DFT results

Formula	Case	Functional	Result
transition state of the gas-phase oxidative addition Ir(hfac)(CO)2 + CH4 → IrH(hfac)(CH3)(CO)2	singlet path; hfac: hexafluoroacetylacetonate	ωB97X-D3(BJ)	C-H distance (breaking bond) 1.43 Å; C-H Mayer bond order (breaking bond) 0.45; Ir-C distance (forming bond) 2.21 Å; Ir-C Mayer bond order (forming bond) 0.56; Ir-H distance (forming bond) 1.63 Å; Ir-H Mayer bond order (forming bond) 0.58
reactant complex of the gas-phase abstraction Si(CH3)3(N(CH3)2) + O → Si(CH2)(CH3)2(N(CH3)2) + OH	triplet electronic state	ωB97X-D3(BJ)	C-H distance (bond that the reaction breaks) 1.10 Å; C-H Mayer bond order (bond that the reaction breaks) 0.92; O-H distance (bond that the reaction forms) 2.74 Å; O-H Mayer bond order (bond that the reaction forms) 0.00
the reactant complex of the gas-phase abstraction Ru(CH2CHCH2)2(cod) + CH3 → Ru(cyclo[CH2CH2CHCHCH2CHCHCH])(CH2CHCH2)2 + CH4	doublet; cod: 1,5-cyclooctadiene	ωB97X-D3(BJ)	C-H distance (bond that the reaction breaks) 1.10 Å; C-H Mayer bond order (bond that the reaction breaks) 0.94; C-H distance (bond that the reaction forms) 3.77 Å; C-H Mayer bond order (bond that the reaction forms) 0.00
transition state for the gas-phase abstraction reaction Si(CH<sub>3</sub>)<sub>4</sub> + Cl → Si(CH<sub>2</sub>)(CH<sub>3</sub>)<sub>3</sub> + HCl	on the doublet surface	ωB97X-D3(BJ)	C-H distance (breaking bond) 1.39 Å; C-H Mayer bond order (breaking bond) 0.41; Cl-H distance (forming bond) 1.47 Å; Cl-H Mayer bond order (forming bond) 0.60
the reactant complex of the gas-phase abstraction SiH3N(CH3)2 + Br → SiH3N(CH2)(CH3) + HBr	doublet	ωB97X-D3(BJ)	C-H distance (bond that the reaction breaks) 1.10 Å; C-H Mayer bond order (bond that the reaction breaks) 0.95; Br-H distance (bond that the reaction forms) 3.19 Å; Br-H Mayer bond order (bond that the reaction forms) 0.00
gas-phase abstraction Ni(EtCp)2 + F → Ni(cyclo[C(CHCH3)CHCHCHCH])(EtCp) + HF	-	ωB97X-D3(BJ)	C-H distance (reacting bond in the first reactant) 1.10 Å; C-H Mayer bond order (reacting bond in the first reactant) 0.94; Hirshfeld charge on the Ni in the first reactant 0.22 e; Hirshfeld charge on the C at the reaction site in the first reactant -0.07 e
the reactant complex of the gas-phase abstraction W(CH3)6 + CH3 → W(CH2)(CH3)5 + CH4	doublet	ωB97X-D3(BJ)	C-H distance (bond that the reaction breaks) 1.10 Å; C-H Mayer bond order (bond that the reaction breaks) 0.95; C-H distance (bond that the reaction forms) 2.85 Å; C-H Mayer bond order (bond that the reaction forms) 0.00
the gas-phase abstraction Ga(CH3)3 + F → Ga(CH2)(CH3)2 + HF	-	ωB97X-D3(BJ)	C-H distance (reacting bond in the first reactant) 1.10 Å; C-H Mayer bond order (reacting bond in the first reactant) 0.95; Hirshfeld charge on the Ga in the first reactant 0.52 e; Hirshfeld charge on the C at the reaction site in the first reactant -0.29 e
gas-phase abstraction Rh(EtCp)(chd) + F → Rh(cyclo[C(CHCH3)CHCHCHCH])(chd) + HF	chd: 1,3-cyclohexadiene	ωB97X-D3(BJ)	C-H distance (reacting bond in the first reactant) 1.10 Å; C-H Mayer bond order (reacting bond in the first reactant) 0.94; Hirshfeld charge on the Rh in the first reactant 0.33 e; Hirshfeld charge on the C at the reaction site in the first reactant -0.07 e
gas-phase abstraction Rh(EtCp)(CO)2 + O → Rh(cyclo[C(CH2CH2)CHCHCHCH])(CO)2 + OH	-	ωB97X-D3(BJ)	C-H distance (reacting bond in the first reactant) 1.10 Å; C-H Mayer bond order (reacting bond in the first reactant) 0.97; Hirshfeld charge on the Rh in the first reactant 0.21 e; Hirshfeld charge on the C at the reaction site in the first reactant -0.12 e
SiH(CH<sub>3</sub>)<sub>3</sub> + CF<sub>3</sub> → SiH(CH<sub>2</sub>)(CH<sub>3</sub>)<sub>2</sub> + CHF<sub>3</sub> (abstraction, gas phase)	-	ωB97X-D3(BJ)	C-H distance (reacting bond in the first reactant) 1.10 Å; C-H Mayer bond order (reacting bond in the first reactant) 0.93; Hirshfeld charge on the C at the reaction site in the first reactant -0.24 e
the transition state of the gas-phase abstraction Al(CH3CH(CH3)O)(CH3)2 + NH2 → Al(CH3CH(CH3)O)(CH2)(CH3) + NH3	doublet path	ωB97X-D3(BJ)	C-H distance (breaking bond) 1.36 Å; C-H Mayer bond order (breaking bond) 0.51; N-H distance (forming bond) 1.40 Å; N-H Mayer bond order (forming bond) 0.35